Calculated properties

With rev-vdW-DF2//r2SCAN+rVV10, we obtain for NH3 on fluorinated monoclinic HfO2(001) with F_br at 7.6 nm⁻² (coverage 0.95 per nm², intact) (remark: not checked against measurements; one of several forms of this termination; the surface is metastable, as it has a lower form) a binding energy to the surface (negative if bound) of -1.44 eV. Calculations on NH3 on amorphous SiO2 with fluorine at 4.1 per nm² (coverage 0.69 per nm², intact) with r2SCAN+rVV10 (remark: not checked against measurements; one small patch, and a learned potential made the glass; the surface is metastable, as it has a lower form) yield a binding energy to the surface (negative if bound) of -0.60 eV. With RPBE-D3//r2SCAN+rVV10, we obtain for (benzene)(1,3-cyclohexadiene)ruthenium adsorbed on 4H-SiC(0001), with one OH on each top Si atom (coverage 1.02 per nm², intact) (remark: not checked against measurements; an idealized termination) a binding energy to the surface (negative if bound) of -0.60 eV. With RPBE-D3//r2SCAN+rVV10, we obtain for atomic H adsorbed on Si(100)-(2×1), with one Cl on each dimer atom (coverage 0.85 per nm²) (remark: not checked against measurements; a bond of the surface opens) a binding energy to the surface (negative if bound) of -1.24 eV and an adsorption energy with respect to 1/2 H2(g) of 1.05 eV. Calculations on AlMe3 adsorbed on β-Si3N4(0001) with 6.0 NH2 and 6.0 NH per nm² (coverage 0.67 per nm², intact) with r2SCAN+rVV10 (remark: not checked against measurements; counts from the monomer, though the vapour can be largely dimers) yield a binding energy to the surface (negative if bound) of -1.48 eV. Calculations on Hdmap adsorbed on Si-terminated NiSi2(111) (Hdmap: 1-dimethylamino-2-propanol) with optB88-vdW//rev-vdW-DF2 (remark: the same calculation in rev-vdW-DF2 missed its lab check) yield a ΔE_ads (negative for stable adsorption) of -1.14 eV and a formation energy relative to CH4(g), H2O(g), NH3(g) and H2(g) of 3.34 eV. Calculations on CH4 adsorbed on hydroxylated anatase TiO2(001), with 4.7 terminal OH per nm² (coverage 0.78 per nm², intact) with ωB97M-V//r2SCAN+rVV10 (remark: not checked against measurements; the real surface's reconstruction is left out) yield a binding energy to the surface (negative if bound) of -0.18 eV. Calculations on NH precursor or reactant on an unpassivated cubic TaN (100) surface, distorted (coverage 0.65 per nm², intact) with rev-vdW-DF2 (remark: the same calculation in r2SCAN+rVV10 missed its lab check; the thin slab distorts; the surface is metastable, as it has a lower form) yield a binding energy to the surface (negative if bound) of -5.22 eV.